monoclinic HfO2, Zr_Hf-Zr_Hf associate, charge -1, spin 1/2, about C1 symmetry, nucleus: Hf with 7 O at 2.03 to 2.25 Å, 3.35 Å from the atom with the most spin
functional: DD-PBE0 on HSE06 geometries
remark: hardly checked against measurements for such a metal; the isotropic part lacks core polarization
isotropic ¹⁷⁷Hf hyperfine coupling a: -6.21 MHz
axial ¹⁷⁷Hf hyperfine coupling b (A∥ = a + 2b): 0.85 MHz